Compound  Space group  System  Theory  Remark  Result
YSbSe<sub>3</sub>  Pnma  -  HSE06  -  calculated band gap 1.8 eV
Co<sub>2</sub>Rh<sub>3</sub>  R-3m  -  r2SCAN  -  volume 13 Å³ per atom
tin(IV) hydride (SnH<sub>4</sub>)  C2/c  (1 1 0)-oriented surface  r2SCAN+rVV10  -  surface energy 0.1 J/m²
Hf<sub>3</sub>SiN  Cmcm  -  r2SCAN  -  net moment 0.0 μB per atom
HfVAs  Pnma  -  r2SCAN  -  density 10.47 g/cm³; energy above competing phases -86 meV/atom; cohesive energy 5.54 eV/atom; states at Fermi level 0.39 per eV per atom
Fe4Co5  I4/mmm  (110) surface  r2SCAN  -  surface energy 2.7 J/m²
In<sub>2</sub>AsP  P-4m2  hydrogen interstitial defect  a hydrogen-like model (on r2SCAN+rVV10's band mass)  a hydrogen-like estimate  defect's deepest level, from the nearer band edge 0.00 eV; defect's donor level, below the conduction-band bottom 0.00 eV
CoNi<sub>6</sub>Al  Fm-3m  -  r2SCAN  -  net moment 0.7 μB per atom
V<sub>2</sub>O<sub>3</sub>(OH)<sub>2</sub>  C2/m  -  r2SCAN+U+rVV10  -  shear modulus 36 GPa; Young's modulus 94 GPa
W<sub>32</sub>C<sub>15</sub>O  C2  non-spin-polarized  r2SCAN  -  energy of formation 0.0 eV per atom
Mg<sub>2</sub>AgIn  P4/mmm  -  r2SCAN  -  volume 20 Å³ per atom
CdZnTe<sub>2</sub>  P-4m2  -  r2SCAN  -  density 5.66 g/cm³; energy above competing phases 13 meV/atom; cohesive energy 2.33 eV/atom